First-principles data

Crystal  Space group  Theory  D(EF) [per eV per atom]
V3SiC2  P63/mmc  DFT-r2SCAN  0.64
TiP3TeO12  #161  DFT-r2SCAN  0.086
Zr4HfSc  #71  DFT-r2SCAN  0.50
AlAgLa3  #12  DFT-r2SCAN  0.88